Simulation summary

the reaction cyclo[CH2CH2CH2CH2CH2CH2CH2CH2]* → cyclo[CH2CH2CH2CH2CH2CH2CH2CH]* + H* on Al/Cu-terminated θ-CuAl2(101) by rev-vdW-DF2 → length of the breaking C-H bond in the transition state 1.76 angstrom, magnitude of the imaginary frequency at the transition state in the rigid-slab approximation 817 cm⁻¹, q_ads(TS), net Bader charge -0.63 e, ZPE correction to the forward barrier -0.20 eV
Ru(dmbd)(CO)₃* → Ru(CH₃C(CH)C(CH₂)CH₃)(CO)₃* + H* on Ru(0001) + 3.8 CO/nm², 1.59 nm² cell, dmbd: 2,3-dimethylbutadiene by rev-vdW-DF2 → length of the breaking C-H bond in the transition state 1.61 angstrom, magnitude of the imaginary frequency at the transition state in the rigid-slab approximation 786 cm⁻¹, q_ads(TS), net Bader charge -1.09 e, ZPE correction to the forward barrier -0.15 eV
surface step CH₂CH* + O* → CH₂C* + OH* on the (100) face of iridium by rev-vdW-DF2 → length of the breaking C-H bond in the transition state 1.37 angstrom, TS H···O distance (bond formation) 1.20 angstrom, magnitude of the imaginary frequency at the transition state in the rigid-slab approximation 1296 cm⁻¹, q_ads(TS), net Bader charge -0.80 e, ZPE correction to the forward barrier -0.04 eV
(CH₃)₂NNH₂* → CH₃N(CH₂)NH₂* + H* on Mo(110) precovered with 2.7 CH₂CHCH₂/nm², supercell area of 1.12 nm² by rev-vdW-DF2 → length of the breaking C-H bond in the transition state 1.40 angstrom, magnitude of the imaginary frequency at the transition state in the rigid-slab approximation 1034 cm⁻¹, q_ads(TS), net Bader charge -0.33 e, ZPE correction to the forward barrier -0.15 eV
reaction Rh(acac)(cod)* → Rh(cyclo[CH2CH2CHCHCH2CHCHCH])(acac)* + H* on Rh(111) precovered with 11.4 Al per nm², 1.57 nm² cell, acac: acetylacetonate, cod: 1,5-cyclooctadiene by rev-vdW-DF2 (remark: the layer has a lower arrangement that the search missed; the search may have missed a lower arrangement of the layer) → length of the breaking C-H bond in the transition state 1.92 angstrom, magnitude of the imaginary frequency at the transition state in the rigid-slab approximation 595 cm⁻¹, q_ads(TS), net Bader charge -4.75 e, ZPE correction to the forward barrier -0.27 eV
elementary step C₂H₅* → C₂H₄* + H* at the Al/Ru-terminated (110) surface of RuAl by rev-vdW-DF2 → length of the breaking C-H bond in the transition state 1.51 angstrom, magnitude of the imaginary frequency at the transition state in the rigid-slab approximation 803 cm⁻¹, q_ads(TS), net Bader charge -0.39 e, ZPE correction to the forward barrier -0.09 eV
elementary step CHN(CH)CH₂CH₂N* → CHN(CH)CH₂CHN* + H* at the Co/Si-terminated (110) surface of CoSi₂ by rev-vdW-DF2 → length of the breaking C-H bond in the transition state 1.77 angstrom, magnitude of the imaginary frequency at the transition state in the rigid-slab approximation 570 cm⁻¹, q_ads(TS), net Bader charge -2.56 e, ZPE correction to the forward barrier -0.19 eV
surface reaction cyclo[CH₂CH₂CH₂CHCH]* -> cyclo[CH₂CH₂CHCHCH]* + H* on the (001) face of η2-CuAl, Al/Cu-terminated, in the b < c < a setting by rev-vdW-DF2 → length of the breaking C-H bond in the transition state 1.88 angstrom, magnitude of the imaginary frequency at the transition state in the rigid-slab approximation 469 cm⁻¹, q_ads(TS), net Bader charge -1.44 e, ZPE correction to the forward barrier -0.16 eV